DFT results

r2SCAN molecular dynamics run on aminated monoclinic HfO2(001), with 3.8 bridging NH2 and 3.8 bridging OH per nm², then modified (NH2 replaced by Cl: 3.8 per nm²), recoil ejection of HfCl from the surface, kick along the outward normal to the group HfCl as a whole with ligands that it shared with its neighbours, which has 5 Hf-O and 1 Cl-Hf bonds to the surface and whose Hf lies 2.26 Å below the highest atom, 1.06 nm² cell at 0 K, one trajectory after a recoil of 14.53 eV, the departing fragment being the kicked atoms with any ligands that hung on them, less any that have broken away (remark: may be off, as the trajectory didn't conserve energy well) finished: inward force on the departing fragment at 14.8 fs = 5.69 eV/Å, inward force on the departing fragment at 31.3 fs = 5.99 eV/Å, inward force on the departing fragment at 49.3 fs = 5.30 eV/Å, inward force on the departing fragment at 71.8 fs = 4.15 eV/Å, inward force on the departing fragment at 98.8 fs = 1.82 eV/Å, inward force on the departing fragment at 132.25 fs = 0.98 eV/Å